At the r²SCAN+rVV10 level, Ba2CdZnSb2F2 in #115 shows an n-type DOS effective mass of 0.36 m0, an electron effective density of states (Nc) at room temperature of 5.4e+18 cm^-3, an energy separation between the two lowest conduction bands of 1.53 eV, an effective mass of a hole (m*_h) of 0.44 m0, a valence-band density-of-states effective mass of 2.3 m0 and a N_V (300 K) of 8.9e+19 cm^-3.
According to r²SCAN+rVV10, RbAgNpTe3 in #63 has an n-type DOS effective mass of 11 m0, an electron effective density of states (Nc) at room temperature of 8.9e+20 cm^-3, an energy distance to the next-lowest conduction band with the same spin orientation of 0.00 eV, an effective mass of a hole (m*_h) of 1.7 m0, a valence-band density-of-states effective mass of 3.7 m0 and a N_V (300 K) of 1.8e+20 cm^-3.
At the r2SCAN level, CeCuSbH in #156 shows an n-type DOS effective mass of 8.3 m0, an electron effective density of states (Nc) at room temperature of 6e+20 cm^-3, an energy distance to the next-lowest conduction band with the same spin orientation of 0.01 eV, an effective mass of a hole (m*_h) of 2.0 m0, a valence-band density-of-states effective mass of 3.3 m0 and a N_V (300 K) of 1.5e+20 cm^-3.
At the r²SCAN+U level, NaNiIrF6 in #163 shows an n-type DOS effective mass of 3.4 m0, an electron effective density of states (Nc) at room temperature of 1.6e+20 cm^-3, an energy distance to the next-lowest conduction band with the same spin orientation of 0.03 eV, an energy separation to the opposite-spin conduction band minimum of 0.28 eV, an effective mass of a hole (m*_h) of 47 m0 and a valence-band density-of-states effective mass of 42 m0.
At the r²SCAN+rVV10 level, C12H6MnN2O4 in #15 shows an n-type DOS effective mass of 5.0 m0, an electron effective density of states (Nc) at room temperature of 2.8e+20 cm^-3, an energy distance to the next-lowest conduction band with the same spin orientation of 0.17 eV, an effective mass of a hole (m*_h) of 23 m0, a valence-band density-of-states effective mass of 16 m0 and a N_V (300 K) of 1.6e+21 cm^-3.
At the r²SCAN+U level, Mg2CrO4 in #15 shows an n-type DOS effective mass of 2.7 m0, an electron effective density of states (Nc) at room temperature of 1.1e+20 cm^-3, an energy distance to the next-lowest conduction band with the same spin orientation of 0.00 eV, an energy separation to the opposite-spin conduction band minimum of 1.62 eV, an effective mass of a hole (m*_h) of 4.0 m0 and a valence-band density-of-states effective mass of 4.3 m0.
According to r2SCAN, Tb3DyN4 in Pm-3m has an n-type DOS effective mass of 0.53 m0, an electron effective density of states (Nc) at room temperature of 9.6e+18 cm^-3, an energy separation between the two lowest conduction bands of 0.00 eV, an effective mass of a hole (m*_h) of 0.47 m0, a valence-band density-of-states effective mass of 1.2 m0 and a N_V (300 K) of 3.2e+19 cm^-3.
At the r2SCAN level, Sr2Zn(OH)6 in P21/c shows an n-type DOS effective mass of 0.41 m0, an electron effective density of states (Nc) at room temperature of 6.7e+18 cm^-3, an energy separation between the two lowest conduction bands of 2.33 eV, an effective mass of a hole (m*_h) of 5.4 m0, a valence-band density-of-states effective mass of 5.4 m0 and a N_V (300 K) of 3.1e+20 cm^-3.